{"compound": "Au(111) on Bi2O3(010) (bismite structure)", "method": "r2SCAN+rVV10", "interlayer distance at the interface [Å]": 2.37}